DFT results

1. monoclinic S6 Sb3 Y1 [P2_1/m]: r2SCAN+rVV10 elastic stiffness constant C44 21.3 GPa, elastic stiffness constant C55 16.9 GPa, elastic stiffness constant C66 28.6 GPa, elastic stiffness constant C15 8.4 GPa, elastic stiffness constant C25 6.3 GPa, elastic stiffness constant C35 0.0 GPa
2. Ca2MgRh2 [P4/mbm]: DFT-r2SCAN elastic stiffness constant C11 102 GPa, elastic stiffness constant C12 56.1 GPa, elastic stiffness constant C13 41.0 GPa, elastic stiffness constant C33 104 GPa, elastic stiffness constant C44 31.4 GPa, elastic stiffness constant C66 39.9 GPa
3. tetragonal Al1 Mg7 [I4/mmm]: DFT-r2SCAN elastic stiffness constant C11 68.5 GPa, elastic stiffness constant C12 31.3 GPa, elastic stiffness constant C13 30.2 GPa, elastic stiffness constant C33 68.8 GPa, elastic stiffness constant C44 30.8 GPa, elastic stiffness constant C66 30.6 GPa
4. triclinic C22H16F6O2S2 [P-1]: r2SCAN+rVV10 elastic stiffness constant C11 19.4 GPa, elastic stiffness constant C12 9.4 GPa, elastic stiffness constant C13 11.3 GPa, elastic stiffness constant C22 13.8 GPa, elastic stiffness constant C23 9.4 GPa, elastic stiffness constant C33 17.4 GPa
5. cubic Ba1 In1 O6 Sb1 Sr1 [F-43m]: DFT-r2SCAN elastic stiffness constant C11 281 GPa, elastic stiffness constant C12 88.7 GPa, elastic stiffness constant C44 82.4 GPa
6. monoclinic ordered Sr3Sb0.5P1.5 [P2_1/m]: r2SCAN+rVV10 elastic stiffness constant C46 0.0 GPa
7. cubic Cr1 Ge1 V6 [Pm-3]: DFT-r2SCAN elastic stiffness constant C11 331 GPa, elastic stiffness constant C12 103 GPa, elastic stiffness constant C44 93.1 GPa
8. Ag2Al2GeO6 [C2/m]: DFT-r2SCAN elastic stiffness constant C11 294 GPa, elastic stiffness constant C12 84.1 GPa, elastic stiffness constant C13 34.0 GPa, elastic stiffness constant C22 289 GPa, elastic stiffness constant C23 45.8 GPa, elastic stiffness constant C33 326 GPa
9. orthorhombic Al1 Au1 Nd1 [Pnma]: DFT-r2SCAN elastic stiffness constant C44 57.7 GPa, elastic stiffness constant C55 34.6 GPa, elastic stiffness constant C66 35.2 GPa
10. Hf2Zn3In3 [Pmmm]: DFT-r2SCAN elastic stiffness constant C44 65.9 GPa, elastic stiffness constant C55 62.8 GPa, elastic stiffness constant C66 66.2 GPa
11. rhombohedral Sc1 Zn17 Zr1 [R3m]: DFT-r2SCAN elastic stiffness constant C11 193 GPa, elastic stiffness constant C12 66.4 GPa, elastic stiffness constant C13 55.8 GPa, elastic stiffness constant C33 201 GPa, elastic stiffness constant C44 65.2 GPa, elastic stiffness constant C14 -2.1 GPa
12. rhombohedral As12 Sn3 Sr14 [R3]: r2SCAN+rVV10 elastic stiffness constant C15 0.7 GPa
13. trigonal Cu3 P2 Y1 [P-3m1]: DFT-r2SCAN elastic stiffness constant C11 228 GPa, elastic stiffness constant C12 93.5 GPa, elastic stiffness constant C13 75.4 GPa, elastic stiffness constant C33 168 GPa, elastic stiffness constant C44 32.3 GPa, elastic stiffness constant C14 45.8 GPa
14. monoclinic C12H10Br2FeN2O6 [P2_1/c]: r2SCAN+rVV10 elastic stiffness constant C11 41.2 GPa, elastic stiffness constant C12 15.0 GPa, elastic stiffness constant C13 17.6 GPa, elastic stiffness constant C22 82.7 GPa, elastic stiffness constant C23 16.4 GPa, elastic stiffness constant C33 37.4 GPa
15. tetragonal Ir1 La5 S4 [I4/m]: r2SCAN+rVV10 elastic stiffness constant C16 7.7 GPa
16. triclinic Ag2 Cu1 F8 La1 [P-1]: DFT-r2SCAN elastic stiffness constant C24 -0.6 GPa, elastic stiffness constant C25 -2.3 GPa, elastic stiffness constant C26 -6.6 GPa, elastic stiffness constant C34 -4.6 GPa, elastic stiffness constant C35 -2.0 GPa, elastic stiffness constant C36 -1.7 GPa
17. Ba2Al7Si [P-4m2]: DFT-r2SCAN elastic stiffness constant C11 91.9 GPa, elastic stiffness constant C12 34.2 GPa, elastic stiffness constant C13 33.1 GPa, elastic stiffness constant C33 113 GPa, elastic stiffness constant C44 44.8 GPa, elastic stiffness constant C66 34.5 GPa
18. monoclinic Rh4 Sb1 Si3 [Pm]: DFT-r2SCAN elastic stiffness constant C11 356 GPa, elastic stiffness constant C12 123 GPa, elastic stiffness constant C13 122 GPa, elastic stiffness constant C22 230 GPa, elastic stiffness constant C23 149 GPa, elastic stiffness constant C33 279 GPa
19. tetragonal Fe1 Sb2 Ti5 [I4/mcm]: DFT-r2SCAN elastic stiffness constant C11 232 GPa, elastic stiffness constant C12 86.5 GPa, elastic stiffness constant C13 68.0 GPa, elastic stiffness constant C33 200 GPa, elastic stiffness constant C44 40.2 GPa, elastic stiffness constant C66 91.2 GPa
20. tetragonal Ag3 Al1 Pd4 [I4/mmm]: DFT-r2SCAN elastic stiffness constant C11 196 GPa, elastic stiffness constant C12 96.6 GPa, elastic stiffness constant C13 139 GPa, elastic stiffness constant C33 162 GPa, elastic stiffness constant C44 75.0 GPa, elastic stiffness constant C66 40.1 GPa
21. orthorhombic Cu3 La4 Rh1 [Pmm2]: DFT-r2SCAN elastic stiffness constant C11 73.5 GPa, elastic stiffness constant C12 43.1 GPa, elastic stiffness constant C13 49.5 GPa, elastic stiffness constant C22 75.1 GPa, elastic stiffness constant C23 52.0 GPa, elastic stiffness constant C33 70.1 GPa
22. monoclinic Au1 Pd5 [C2/m]: DFT-r2SCAN elastic stiffness constant C46 -18.2 GPa
23. monoclinic Au2 Ga4 Pd1 [C2/m]: DFT-r2SCAN elastic stiffness constant C11 222 GPa, elastic stiffness constant C12 72.3 GPa, elastic stiffness constant C13 89.9 GPa, elastic stiffness constant C22 80.1 GPa, elastic stiffness constant C23 70.4 GPa, elastic stiffness constant C33 121 GPa
24. tetragonal Ge1 Se4 Zn2 [I-4]: DFT-r2SCAN elastic stiffness constant C16 2.2 GPa